Compound; System; Theory; Remark; Result
(110) face of bare tungsten; ordered monolayer of the alcohol C4H10O (R-OH → RO* + ½ H2, R = butyl), 4.04 molecules per nm², 2 per cell; rev-vdW-DF2; -; "N_gauche in the tails 0 per cell; mean molecule–substrate bond count 3 per molecule; average adsorbate–substrate bond length d(O–W) 2.21 Å"
bare (0001)-oriented α-Al2O3 substrate; ordered monolayer of the sulfonic acid C18H38O3S (R-SO3H → RSO3* + H*, R = octadecyl, H* on a surface anion), 2.56 molecules per nm², 1 per cell; rev-vdW-DF2; -; "N_gauche in the tails 0 per cell; mean molecule–substrate bond count 2 per molecule; average adsorbate–substrate bond length d(O–Al) 1.88 Å"
bare monoclinic WO3(001); ordered monolayer of the phosphonic acid C4H11O3P (R-PO(OH)2 → RPO3H* + H*, R = butyl, H* on a surface anion), 1.84 molecules per nm², 1 per cell; rev-vdW-DF2; protons moved, so the layer isn't quite the equation's product; "N_gauche in the tails 0 per cell; mean molecule–substrate bond count 1 per molecule; adsorbate–substrate bond distance r(O–W) 2.13 Å"
(110) face of bare tantalum; ordered monolayer of the carboxylic acid C5H10O2 (R-COOH → RCOO* + ½ H2, R = butyl), 3.72 molecules per nm², 2 per cell; rev-vdW-DF2; a carboxylate has bent over, and binds through its carbon too; "N_gauche in the tails 0 per cell; mean molecule–substrate bond count 5 per molecule; average adsorbate–substrate bond length d(O–Ta) 2.18 Å; average adsorbate–substrate bond length d(C–Ta) 2.49 Å"
bare Ru(0001); ordered monolayer of the thiol C11H22S (R-SH → RS* + ½ H2, R = undec-10-enyl), 4.54 molecules per nm², 2 per cell; rev-vdW-DF2; -; "N_gauche in the tails 0 per cell; mean molecule–substrate bond count 3 per molecule; average adsorbate–substrate bond length d(S–Ru) 2.44 Å"
(100) face of bare copper; ordered monolayer of the carboxylic acid C9H18O2 (R-COOH → RCOO* + ½ H2, R = octyl), 3.94 molecules per nm², 1 per cell; rev-vdW-DF2; -; "N_gauche in the tails 0 per cell; mean molecule–substrate bond count 3 per molecule; average adsorbate–substrate bond length d(O–Cu) 2.06 Å"
α-cristobalite SiO2(101) with 4.9 single silanols per nm²; ordered monolayer of the silanetriol C12H28O3Si (O-H* + R-Si(OH)3 → O-Si(OH)2R* + H2O, R = dodecyl), 4.9 molecules per nm², 2 per cell; rev-vdW-DF2; the silanes aren't cross-linked; "N_gauche in the tails 0 per cell; mean molecule–substrate bond count 1 per molecule; average adsorbate–substrate bond length d(Si–O) 1.67 Å"
bare anatase TiO2(101) slab; ordered monolayer of the carboxylic acid C11H5F17O2 (R-COOH → RCOO* + H*, R = 1H,1H,2H,2H-perfluorodecyl, H* on a surface anion), 3.45 molecules per nm², 2 per cell; rev-vdW-DF2; -; "N_gauche in the tails 0 per cell; mean molecule–substrate bond count 1.5 per molecule; average adsorbate–substrate bond length d(O–Ti) 2.05 Å"
clean TiN(100); ordered monolayer of the thiol C4H10S (R-SH → RS* + ½ H2, R = butyl), 4.48 molecules per nm², 2 per cell; rev-vdW-DF2; -; "N_gauche in the tails 0 per cell; mean molecule–substrate bond count 2 per molecule; average adsorbate–substrate bond length d(S–Ti) 2.62 Å"
bare monoclinic HfO2(-111); ordered monolayer of the sulfonic acid C8H18O3S (R-SO3H → RSO3* + H*, R = octyl, H* on a surface anion), 4.58 molecules per nm², 2 per cell; rev-vdW-DF2; -; "N_gauche in the tails 0 per cell; mean molecule–substrate bond count 1.5 per molecule; average adsorbate–substrate bond length d(O–Hf) 2.18 Å"
(0001) face of bare cobalt; ordered monolayer of the thiol C12H23F3S (R-SH → RS* + ½ H2, R = 12,12,12-trifluorododecyl), 4.76 molecules per nm², 1 per cell; rev-vdW-DF2; -; "N_gauche in the tails 0 per cell; mean molecule–substrate bond count 3 per molecule; average adsorbate–substrate bond length d(S–Co) 2.26 Å"